Computed values

Within hybrid DFT (HSE06), monoclinic Ga2 In1 N4 Sc1 [No. 12] (on the lattice of ScInAl2N4) is found to have a calculated lowest direct band-gap energy E_dir of 3.320 eV.

orthorhombic Ti1 V2 [No. 65] was studied in PET-OMat-S (machine-learned potential), where its volume equals 15 Å3/atom.

Within hybrid DFT (HSE06), monoclinic As2 Ba1 Hf1 O8 [No. 12] is found to have a calculated band-gap energy of 6.1 eV.

trigonal C1 Ge4 Sn3 [No. 156] (+1% uniaxial strain along [0001]) was studied in PET-OMAD-S (machine-learned potential), where its volume equals 24 Å3/atom.

Sn3S5Te [P31m] was studied in DFT (LDA), where its heat of formation equals -0.4 eV atom⁻¹.

monoclinic iron thiochromite [No. 12] was studied in hybrid DFT (HSE06), where its mean density of states in a window of roughly ±0.2 eV centred on EF equals 0.223 states/eV per atom.

Within MACE-MPA-0 (machine-learned potential), cubic Mn1 Mo2 W1 [No. 216] is found to have a G_Hill of 103.2 GPa, an isotropic Young's modulus in the Voigt–Reuss–Hill (VRH) scheme of 272.1 GPa, an elastic constant C11 of 381.4 GPa, an elastic constant C12 of 183.7 GPa, an elastic constant C44 of 106.2 GPa and a VRH Poisson's ratio of 0.318.

Within r2SCAN+rVV10, tetragonal Ni1 Ti1 V1 [No. 107] is found to have a volume of 13 Å3/atom.

triclinic trizinc divanadate [No. 2] was studied in HISS, where its bulk modulus B equals 77 GPa. When Zn3V2O8 (Cmce) is measured, the bulk modulus is 120 GPa (298 K, X-ray diffraction).

CuAlF5 [Immm] was studied in DFT (r2SCAN) (remark: without LO-TO splitting), where its highest-frequency Γ mode without LO–TO splitting equals 726 cm-1.

Within DFT (r2SCAN), hexagonal Al1 Cu3 [No. 194] is found to have a theoretical density of 7.488 g/cm3, an average nearest-neighbour interatomic distance of 2.566 Å, a unit cell dimension a of 5.159 Å, a cell length c of 4.188 Å and a minimum distance from Cu to any other atom of 2.563 Å.

tetragonal Mo1 Nb1 Si3 Ti3 [No. 99] (on the lattice of Ti3NbMoAl3) was studied in HSE12s, where its calculated band-gap energy equals 0.0 eV.

orthorhombic Ca1 Mg1 O8 Ti4 [No. 38] was studied in MACE-MPA-0 (machine-learned potential), where its transverse elastic wave velocity in the polycrystal equals 4.029 km s⁻¹ and its Debye temperature from elastic constants equals 613.3 K.

Within PET-OMat-S (machine-learned potential), In4GaAs5 [Imm2] is found to have a bulk modulus B of 50 GPa.

TaV3Ge2C2 [P3m1] was studied in MACE-MPA-0 (machine-learned potential), where its G_Hill equals 101.5 GPa, its isotropic Young's modulus in the Voigt–Reuss–Hill (VRH) scheme equals 259.1 GPa, its elastic constant C11 equals 336.1 GPa, its elastic constant C12 equals 120.0 GPa, its elastic constant C13 equals 140.4 GPa and its elastic constant C33 equals 264.9 GPa.

orthorhombic Mo1 Zr2 [No. 69] was studied in DFT (PBEsol), where its mean density of states in a window of roughly ±0.4 eV centred on EF equals 1.434 states/eV per atom, its orientationally averaged unscreened plasma frequency equals 5.440 eV and its (ρλ)_avg over directions equals 6.521 10⁻¹⁶ Ω m².

Within TM, trigonal C4 Hf1 Si1 Ti2 [No. 156] (+1.6% biaxial strain in the (0001) plane, other dimensions held) is found to have a calculated band-gap energy of 0.8 eV.

Te2O3F2 [P-1] (+1% biaxial strain in the (001) plane) was studied in HSE06+D3(BJ) (remark: without LO-TO splitting), where its highest-frequency Γ mode without LO–TO splitting equals 766 cm-1.

Within PBEsol0, SrFe2O6 [P-31m] (on the lattice of SrRu2O6) is found to have a largest on-site spin moment of 2.967 μ_B.

Within hybrid DFT (HSE06), IrAgCu3 [Cm] is found to have a Debye temperature from elastic constants of 319.9 K.

trigonal Cd2 Hg4 S1 Te5 [No. 156] (+1.5% uniaxial strain along [1-100]) was studied in DFT (PBEsol), where its calculated band-gap energy equals 0.0 eV.

Within DFT (LDA), NbRhPb [F-43m] (remark: without LO-TO splitting) is found to have a highest-frequency Γ mode without LO–TO splitting of 213 cm-1.

tetragonal F1 K2 O3 Sb1 [No. 107] was studied in AM05, where its electron effective mass m* equals 0.46 mₑ.

monoclinic N3 W1 Y1 [No. 11] was studied in DFT (r2SCAN), where its G_Hill equals 45.21 GPa, its isotropic Young's modulus in the Voigt–Reuss–Hill (VRH) scheme equals 118.0 GPa, its VRH Poisson's ratio equals 0.305, its longitudinal sound speed in the polycrystalline material equals 4.908 km s⁻¹ and its transverse elastic wave velocity in the polycrystal equals 2.602 km s⁻¹.